{"formula": "Cd1 F7 Na2 V1", "sg": "Imma, No. 74", "xc": "PBE+U", "E_f [eV/atom]": -2.9}
{"formula": "I6 Mg2 Pb1", "sg": "R3m, No. 160", "case": "-2.4% uniaxial strain along [0001]", "xc": "PBE+D3(BJ)", "electron effective mass m* [m_0]": 0.56}
{"formula": "In3 Pd8 Sn1", "sg": "P-6m2, No. 187", "case": "at 12 GPa", "xc": "r2SCAN meta-GGA", "lattice parameter a [Å]": 4.446, "length of lattice vector c [Å]": 10.98, "crystal density [g/cm3]": 11.62, "⟨dNN⟩ [Å]": 2.626, "shortest Sn–neighbor distance in the first coordination shell [Å]": 2.567, "longest center-to-vertex distance in the Sn coordination polyhedron [Å]": 2.910}
{"formula": "Ag1 Al1 Ta2", "sg": "Pmmm, No. 47", "xc": "DFT (PBEsol)", "E_f [eV/atom]": 0.0}
{"formula": "C1 Hf1 Si1 Ta1", "sg": "R3m, No. 160", "xc": "PET-MAD-S 1.6 (machine-learned potential)", "bulk modulus B0 [GPa]": 179}
{"formula": "aluminum tantalate", "sg": "Cmmm, No. 65", "xc": "DFT (PBE)", "longest center-to-vertex distance in the Ta coordination polyhedron [Å]": 2.001}
{"formula": "Ni2 O9 Sr4 Y2", "sg": "Fmmm, No. 69", "xc": "PBE+U", "maximum spin magnetic moment on a single atom [Bohr magnetons]": 1.620}
{"formula": "Ge2 Pd1 Ru3 Si2", "sg": "Pm, No. 6", "xc": "SevenNet-l3i5 (machine-learned potential)", "bulk modulus B0 [GPa]": 170}